Crystal & Space group & System & Functional & Result & experiment \\
\hline
Na$_{10}$TaGaP$_{6}$ & Pc & - & r2SCAN & theoretical density 2.84 g/cc; signed distance to the hull of all other phases (positive above) -6 meV per atom; cohesive energy per atom 2.93 eV atom⁻¹ & - \\
Zr5HgC4 & R-3m & no spin & r2SCAN & theoretical density 7.71 g/cc; cohesive energy per atom 6.80 eV atom⁻¹; DOS at the Fermi level 0.217 per eV per atom & - \\
AlIrV$_{2}$O$_{8}$ & C2/m & - & r²SCAN+U & theoretical density 5.34 g/cc; signed distance to the hull of all other phases (positive above) 43 meV per atom & - \\
CuAlSiTe$_{4}$ & I$\bar{4}$ & - & r²SCAN+rVV10 & theoretical density 5.24 g/cc; signed distance to the hull of all other phases (positive above) 21 meV per atom; cohesive energy per atom 3.49 eV atom⁻¹ & CuAlSiTe4 (tetragonal): density = 4.86 g/cm³ (calculated from X-ray cell) \\
Ni$_{15}$CrSi$_{8}$O$_{32}$ & C2/m & - & r²SCAN+U & theoretical density 5.27 g/cc & - \\
Er$_{6}$Cu$_{6}$BeSi$_{5}$ & P31m & - & r2SCAN & theoretical density 7.99 g/cc; signed distance to the hull of all other phases (positive above) 25 meV per atom; DOS at the Fermi level 0.23 per eV per atom & - \\
VS & Pmmn & - & r²SCAN+rVV10 & theoretical density 4.39 g/cc; signed distance to the hull of all other phases (positive above) 112 meV per atom; cohesive energy per atom 5.23 eV atom⁻¹ & VS (phase not stated): density = 4.89 g/cm³ \\
Pd$_{20}$Sn$_{13}$ & C2 & - & r2SCAN & theoretical density 10.51 g/cc; signed distance to the hull of all other phases (positive above) 20 meV per atom; cohesive energy per atom 4.27 eV atom⁻¹; DOS at the Fermi level 0.33 per eV per atom & - \\
Mo$_{3}$As$_{4}$ & P6$_{3}$/m & - & r²SCAN+rVV10 & theoretical density 7.18 g/cc; signed distance to the hull of all other phases (positive above) 77 meV per atom; cohesive energy per atom 4.56 eV atom⁻¹; DOS at the Fermi level 0.37 per eV per atom & - \\
Fe$_{35}$Ga$_{2}$Al$_{7}$Si$_{26}$ & R$\bar{3}$ & - & r2SCAN & theoretical density 6.86 g/cc; signed distance to the hull of all other phases (positive above) 27 meV per atom; DOS at the Fermi level 0.27 per eV per atom & - \\
HoScRe$_{3}$Os & P6$_{3}$mc & - & r2SCAN & theoretical density 15.11 g/cc; signed distance to the hull of all other phases (positive above) 10 meV per atom; DOS at the Fermi level 0.89 per eV per atom & - \\
Hf$_{2}$V$_{2}$Si$_{3}$ & P2$_{1}$/c & - & r2SCAN & theoretical density 8.46 g/cc; signed distance to the hull of all other phases (positive above) 12 meV per atom; cohesive energy per atom 5.95 eV atom⁻¹; DOS at the Fermi level 0.31 per eV per atom & - \\
MgBe$_{7}$Si$_{8}$N$_{16}$ & P1 & - & HSE06 & theoretical density 3.25 g/cc; signed distance to the hull of all other phases (positive above) 30 meV per atom & - \\
TmLuO2(O2) & P21/m & - & r²SCAN+rVV10 & theoretical density 9.34 g/cc; signed distance to the hull of all other phases (positive above) 2 meV per atom & - \\
Cs2TeSe3 & P21/c & - & r²SCAN+rVV10 & theoretical density 4.38 g/cc; signed distance to the hull of all other phases (positive above) 11 meV per atom; cohesive energy per atom 2.91 eV atom⁻¹ & - \\
Ca$_{2}$IrAs & Amm2 & - & r²SCAN+rVV10 & theoretical density 6.24 g/cc; signed distance to the hull of all other phases (positive above) 283 meV per atom; cohesive energy per atom 4.54 eV atom⁻¹; DOS at the Fermi level 0.42 per eV per atom & - \\
Y$_{2}$O$_{2}$Te & Pnma & - & r2SCAN & theoretical density 6.00 g/cc; cohesive energy per atom 6.31 eV atom⁻¹ & - \\
SrO$_{2}$ & P3$_{1}$21 & - & r2SCAN & theoretical density 4.64 g/cc; signed distance to the hull of all other phases (positive above) 78 meV per atom; cohesive energy per atom 4.51 eV atom⁻¹ & SrO2 (tetragonal, I4/mmm): density = 4.71 g/cm³ (X-ray density) \\
Mg2Cu & I4/mcm & - & r2SCAN & theoretical density 3.51 g/cc; signed distance to the hull of all other phases (positive above) 8 meV per atom; cohesive energy per atom 2.53 eV atom⁻¹; DOS at the Fermi level 0.33 per eV per atom & - \\
Hf$_{5}$BSb$_{3}$ & P6$_{3}$/mcm & - & r2SCAN & theoretical density 12.09 g/cc; signed distance to the hull of all other phases (positive above) -10 meV per atom; cohesive energy per atom 5.75 eV atom⁻¹; DOS at the Fermi level 0.29 per eV per atom & - \\
Pr3Nd2Pt2Bi & Fmm2 & - & r2SCAN & theoretical density 9.33 g/cc; signed distance to the hull of all other phases (positive above) 23 meV per atom; DOS at the Fermi level 0.85 per eV per atom & - \\
Sc2AlSi2 & P4/mbm & - & PBEsol & theoretical density 3.38 g/cc; signed distance to the hull of all other phases (positive above) -26 meV per atom; DOS at the Fermi level 0.34 per eV per atom & - \\
ScSiSe$_{3}$ & R$\bar{3}$ & - & r²SCAN+rVV10 & theoretical density 4.23 g/cc; signed distance to the hull of all other phases (positive above) -1 meV per atom; cohesive energy per atom 4.63 eV atom⁻¹ & - \\
Ti4Be2C5 & P-3m1 & - & r2SCAN & theoretical density 4.41 g/cc; signed distance to the hull of all other phases (positive above) 4 meV per atom; cohesive energy per atom 6.64 eV atom⁻¹; DOS at the Fermi level 0.11 per eV per atom & - \\
LuRh$_{2}$Cd$_{2}$ & I4/mmm & - & r2SCAN & theoretical density 11.17 g/cc; signed distance to the hull of all other phases (positive above) 67 meV per atom; cohesive energy per atom 3.97 eV atom⁻¹; DOS at the Fermi level 0.33 per eV per atom & - \\
Sc$_{5}$Zr$_{4}$N$_{10}$ & C2/m & - & r²SCAN+rVV10 & theoretical density 5.28 g/cc; signed distance to the hull of all other phases (positive above) 49 meV per atom; cohesive energy per atom 6.96 eV atom⁻¹; DOS at the Fermi level 0.12 per eV per atom & - \\
Ti$_{3}$MoN$_{4}$ & I4/mmm & - & r2SCAN & theoretical density 6.38 g/cc; signed distance to the hull of all other phases (positive above) 84 meV per atom; cohesive energy per atom 6.36 eV atom⁻¹; DOS at the Fermi level 0.53 per eV per atom & - \\
Ba$_{2}$InVO$_{6}$ & Fm$\bar{3}$m & - & r2SCAN & theoretical density 6.67 g/cc; signed distance to the hull of all other phases (positive above) 108 meV per atom; cohesive energy per atom 5.52 eV atom⁻¹ & - \\
HfW$_{2}$O$_{8}$ & P2$_{1}$3 & - & r2SCAN & theoretical density 5.81 g/cc; signed distance to the hull of all other phases (positive above) 40 meV per atom; cohesive energy per atom 6.77 eV atom⁻¹ & - \\
Pd$_{7}$Al$_{13}$ & Pm & - & r2SCAN & theoretical density 5.64 g/cc; signed distance to the hull of all other phases (positive above) 23 meV per atom; cohesive energy per atom 4.46 eV atom⁻¹; DOS at the Fermi level 0.20 per eV per atom & - \\
HgTiTeO$_{6}$ & P312 & - & r2SCAN & theoretical density 6.84 g/cc; signed distance to the hull of all other phases (positive above) 3 meV per atom; cohesive energy per atom 4.37 eV atom⁻¹ & - \\
Pb$_{3}$CuRu$_{4}$O$_{14}$ & R$\bar{3}$m & - & r2SCAN & theoretical density 8.22 g/cc; signed distance to the hull of all other phases (positive above) 15 meV per atom; cohesive energy per atom 4.66 eV atom⁻¹; DOS at the Fermi level 0.30 per eV per atom & - \\